Simulation summary

zinc blende gallium monoarsenide, W-on-Ga substitution (W_Ga), in its lowest form at each charge
functional: HSE06
remark: the spin is unsure
ΔEf (q = 0) at a hydrostatic volume change ΔV/V0 = -1.5%: 21 meV
ΔEf (q = 0) at a hydrostatic volume change ΔV/V0 = +1.5%: -19 meV
formation energy shift for q = 0 under -2% in-plane biaxial strain on (001), energetically preferred orientation: -7 meV
formation energy shift for q = 0 under +2% in-plane biaxial strain on (001), energetically preferred orientation: -59 meV
formation energy at -1% strain under [110] uniaxial stress relative to the unstrained crystal, charge state 0, energetically most favourable orientation: -1 meV
formation energy at +1% strain under [110] uniaxial stress relative to the unstrained crystal, charge state 0, energetically most favourable orientation: -13 meV

amorphous In-Ga-Zn-O (In:Ga:Zn = 1:4:1), Ga atom (bonded to 4 O at 1.80 to 1.92 Å), defect-free, quenched sample 4
functional: r²SCAN with semicore states
remark: such values missed their lab check; a learned potential made the glass
C_Q(⁷¹Ga): -21.3 MHz

monoclinic hafnium dioxide, Lu–Cu defect pair (Lu_Hf–Cuᵢ), charge +1, spin 1/2, about C1 symmetry, nucleus: O with 1 Cu at 1.91 Å, 2 Hf at 2.11 to 2.18 Å and 1 Lu at 2.25 Å, 1.91 Å from the atom with the most spin
functional: r²SCAN on HSE06 geometries
remark: in a test radical the isotropic part was over 25% off the all-electron value
¹⁷O A_iso: -43.1 MHz
anisotropic part b of the ¹⁷O hyperfine interaction (A∥ = a_iso + 2b): -18.5 MHz

dissociation of adsorbed Ta(CH₃)₃Cl₂ into adsorbed Ta(CH₂)(CH₃)₂Cl₂ and adsorbed H on the Si-terminated (101̄2) surface of TaSi₂ precovered with 13.8 H per nm², 1.53 nm² cell
functional: harmonic transition-state theory on RPBE//rev-vdW-DF2
remark: the surface itself rearranges; may be too fast, as any rise to the separated fragments isn't counted
log10 of the unblocked reaction probability per gas-surface encounter at 300 °C (no blocking by the layer): -28.5